First-principles data

- In adatom on freestanding 1H-MoS$_{2}$ (monolayer, ε = 6% biaxial tension) with one S vacancy on each side, nearest to each other, at its deepest site: r²SCAN+rVV10 perpendicular distance from the mid-plane of the sheet 0.00 Å, Bader charge on the In atom 0.27 e, Hirshfeld spin population of In, N↑ − N↓ 0.08 μB, M$_{tot}$ 1 μB, r$_{min}$(In–Mo) 2.74 Å
- one Nb adatom on free-standing monolayer 1H-MoS$_{2}$ with three vacant S columns around one ring, at the transition state for passing through: r²SCAN+rVV10 perpendicular distance from the mid-plane of the sheet 0.00 Å, Bader charge on the Nb atom 0.64 e, Hirshfeld spin population of Nb, N↑ − N↓ 0.08 μB, M$_{tot}$ 1 μB, r$_{min}$(Nb–Mo) 2.28 Å, distortion energy of the sheet 1.55 eV
- one C atom on a suspended h-BN monolayer with a N-centred tetravacancy (the N and its three nearest neighbours removed), where it lands: r²SCAN+rVV10 (remark: bonds of the sheet break open) perpendicular distance to the sheet mid-plane 0.00 Å, C Bader charge 1.43 e, PAW-sphere magnetic moment of C 0.49 μB, distance d(C–N) from the guest C to the sheet's closest N 1.31 Å, greatest distance by which a membrane atom is displaced 0.41 Å, net spin magnetisation 2 μB
- one He atom on free-standing monolayer 1H-MoS2 with a vacancy of one Mo and all its six S neighbours, at the transition state for passing through: r²SCAN+rVV10 perpendicular distance to the sheet mid-plane 0.01 Å, in-plane offset d$_{∥}$ relative to the defect center 0.00 Å, He Bader charge -0.06 e, distance d(He–Mo) from the guest He to the sheet's closest Mo 3.14 Å, guest-induced pore widening (mean lateral shift of the nearest atoms away from the guest) 0.04 Å, greatest distance by which a membrane atom is displaced 0.08 Å
- one N atom on free-standing monolayer h-BN with a single B vacancy whose 3 rim atoms are replaced by O, where it lands: r²SCAN+rVV10 perpendicular distance to the sheet mid-plane 2.65 Å, N Bader charge -0.01 e, PAW-sphere magnetic moment of N 2.07 μB, distance d(N–O) from the guest N to the sheet's closest O 3.07 Å, greatest distance by which a membrane atom is displaced 0.03 Å, net spin magnetisation 3 μB
- one Ar atom on free-standing graphene with a trivacancy, in its physisorption well: r²SCAN+rVV10 perpendicular distance to the sheet mid-plane 2.99 Å, in-plane offset d$_{∥}$ relative to the defect center 0.07 Å, Ar Bader charge -0.01 e, distance d(Ar–C) from the guest Ar to the sheet's closest C 3.38 Å, greatest distance by which a membrane atom is displaced 0.03 Å, net spin magnetisation 1 μB
- one Br atom on free-standing monolayer 1H-WSe2 with two Se vacancies, one in each face and as close as they can be, where it lands: r²SCAN+rVV10 perpendicular distance to the sheet mid-plane 1.93 Å, Br Bader charge -0.43 e, PAW-sphere magnetic moment of Br 0.00 μB, distance d(Br–W) from the guest Br to the sheet's closest W 2.57 Å, greatest distance by which a membrane atom is displaced 0.26 Å, net spin magnetisation 1 μB
- isolated Cd atom on substrate-free 1T-PtSe$_{2}$ single layer with a cross-layer Se vacancy pair on nearest-neighbour top and bottom sites, at the transition state for passing through: r²SCAN+rVV10 perpendicular distance from the mid-plane of the sheet 0.00 Å, Bader charge on the Cd atom 0.67 e, Hirshfeld spin population of Cd, N↑ − N↓ 0.00 μB, M$_{tot}$ 0.0 μB, r$_{min}$(Cd–Pt) 2.49 Å, distortion energy of the sheet 2.06 eV